Calculated properties

r²SCAN molecular dynamics gives the recoil ejection of HfF(OH) from the surface of amorphous HfO2 with 6.7 OH per nm², then modified (added HF: 1.7 per nm²) (HfF(OH) launched as a whole with 10.69 eV along the outward normal, its Hf having 4 bonds to surface O and lying 2.06 Å below the outermost atom, 1.19 nm² surface cell, T = 0 K, single trajectory) (remark: may be off, as the trajectory didn't conserve energy well; a learned potential made the glass) a polar angle of the HfF(OH)3 flight direction upon escape from the surface of 2 degrees, a lateral kinetic energy of HfF(OH)3 as it clears the surface of 0.00 eV, a rovibrational kinetic energy of HfF(OH)3 as it clears the surface of 1.26 eV, a slab KE as the HfF(OH)3 fragment clears the surface of 2.09 eV and a maximum atomic displacement in the slab as the HfF(OH)3 clears the surface of 2.08 Å.